DFT results

Task: estimate the SevenNet-0 (machine-learned potential) result for lutetium zinc titanium oxide (Lu2ZnTiO6) (space group R-3) (remark: without LO-TO splitting).
Answer: highest phonon wavenumber at q = 0 (without LO–TO splitting) 679 cm-1

Q: What does HSE06 hybrid DFT give for Mg2ZrPt4Ge (space group P4/mmm) (remark: doubtful: the cell is unstable against strain in DFT)?
A: The c11 is 194.3 GPa, the c12 is 84.89 GPa, the c13 is 161.4 GPa, the c33 is 171.1 GPa and the c44 is 70.87 GPa.

Q: What does DFT (PBEsol) give for Fe6AlGaSi4 (space group I4/mmm) (+3% uniaxial strain along [001], other dimensions held)?
A: The D(E) averaged from about 0.4 eV below to about 0.4 eV above E_F is 0.678 states/eV per atom, the strain energy is 10.64 meV per atom and the uniaxial stress (+ tensile, − compressive) is 10.35 GPa.

Task: estimate the r²SCAN+D3(BJ) result for GaBNAs (space group P-6m2) (+1% biaxial strain in the (0001) plane, other dimensions held).
Answer: average distance from each atom to its closest neighbor 1.910 Å, shortest B–neighbor distance in the first coordination shell 1.910 Å and maximum distance from B to its first-shell neighbors 1.910 Å

Task: estimate the HSEsol+SOC result for BaHOBr (space group P63mc) (fixed SrHOBr cell).
Answer: min. optical phonon freq. at Γ (imag. as negative) 35.53 cm-1

Task: estimate the DFT (PBEsol) result for zirconium palladium silicide (ZrPdSi2) (space group R-3m) (remark: without LO-TO splitting).
Answer: highest phonon wavenumber at q = 0 (without LO–TO splitting) 329 cm-1

Q: What does r2SCAN meta-GGA give for cobalt germanide (CoGe) (space group Pnma) (biaxially strained by -1% in the (010) plane)?
A: The D(E) averaged from about 0.2 eV below to about 0.2 eV above E_F is 0.772 states/eV per atom, the strain energy is 1.584 meV per atom and the mean biaxial stress (tension positive) is -1.749 GPa.

Q: What does DFT-LDA give for GaIn5As2Sb4 (space group C2)?
A: The mean atomic volume is 30.6 Å³ per atom.